Calculated properties

Si-terminated Mo5Si3(110) with an adlayer of NH3 (supercell area of 1.01 nm²) was studied in harmonic free energies on optB88-vdW//rev-vdW-DF2 (remark: not checked against measurements; rough, and ignores reactions), where its steady coverage at thermodynamic equilibrium under 10 Pa NH3 at 200 °C equals 0.0 per nm², its steady coverage at thermodynamic equilibrium under 10 Pa NH3 at 300 °C equals 0.0 per nm² and its steady coverage at thermodynamic equilibrium under 10 Pa NH3 at 400 °C equals 0.0 per nm².

A Ga atom (neighbours O at 1.81, 1.85, 1.85 and 1.99 Å; nearest metal In at 3.05 Å; 2.32 Å from the defect) at an O vacancy (charge +2; the missing O was bonded to 1 In and 2 Ga; nearest metals Ga at 2.3 Å, Ga at 2.4 Å, In at 2.4 Å, Ga at 3.1 Å and Ga at 3.1 Å) in amorphous In-Ga oxide (In:Ga = 2:1) was studied in DFT (r2SCAN) (remark: such values missed their lab check; a learned potential made the glass; the structure isn't a minimum in HSE06; includes a lasting rearrangement of the glass), where its ⁷¹Ga quadrupole coupling C_Q (eQV_zz/h) equals 30.8 MHz and its EFG tensor asymmetry equals 0.18.